DFT results

Co(CH2CHCH2)(CO)3* → Co(CH2CHCH)(CO)3* + H* on I-precovered, Si-terminated CoSi2(111) (6.1 I/nm²), simulation cell of 1.49 nm² in the surface plane by harmonic transition-state theory on r2SCAN+rVV10//rev-vdW-DF2 (remark: the same calculation in rev-vdW-DF2 missed its lab check on clean surfaces' barriers; the barrier may be far too high, as the path may not begin at the reactant's lowest pose; the layer rearranges into a higher form than its reference, and a lower one may exist; the search may have missed a lower arrangement of the layer; may be too fast, as any rise to the separated fragments isn't counted) → log10 k_fwd (s⁻¹) at 200 °C 2.1, log10 k_fwd (s⁻¹) at 300 °C 3.9, log10 k_fwd (s⁻¹) at 400 °C 5.2, log10 of the reactive sticking probability at 300 °C, assuming no blocking by the layer -9.3
bare Pd(111) surface, ordered monolayer of the carboxylic acid C11H5F17O2 (R-COOH → RCOO* + ½ H2, R = 1H,1H,2H,2H-perfluorodecyl), packing density 2.54 molecules/nm², 1 per supercell by optB88-vdW on rev-vdW-DF2 geometries (remark: not checked against measurements; r2SCAN+rVV10's magnetism here may be an artefact; noisy by about 0.05 eV) → work function of the unfunctionalized surface 5.58 eV